{"compound": "Cs2KZrOH5", "space_group": "I4mm, No. 107", "method": "r2SCAN meta-GGA", "lowest optical phonon at the zone centre (negative if imaginary) [cm⁻¹]": 57.66}
{"compound": "Nb2S", "space_group": "P4/nmm, No. 129", "system": "+1% [110] uniaxial strain", "method": "r²SCAN+D3(BJ)", "lowest optical phonon at the zone centre (negative if imaginary) [cm⁻¹]": 72.77}